Simulation summary

With PBEsol on HSE06 bands with spin–orbit coupling, we obtain for ordered Si0.5Ge0.5 in P-6m2 (-0.5% biaxial strain in the (0001) plane) a hole mobility μh normal to the plane of strain at 300 K of 2186 cm²/(V s). With PBEsol on HSE06 bands with spin–orbit coupling, we obtain for GaBP2 in R3m (+1.5% biaxial strain in the (10-10) plane) (remark: doubtful) a hole mobility μh normal to the plane of strain at 300 K of 1198 cm²/(V s).